Within r²SCAN, SrPd2InGa in P4/nmm is found to have an electrons per atom (filled shells, Pd 4d) of 9.4, a band centre from the Fermi level (filled shells, Pd 4d) of -3.19 eV, an electrons per atom (filled shells, In 5s) of 1.2, a band centre from the Fermi level (filled shells, In 5s) of -5.58 eV, an electrons per atom (filled shells, In 5p) of 2.2 and a band centre from the Fermi level (filled shells, In 5p) of -2.80 eV.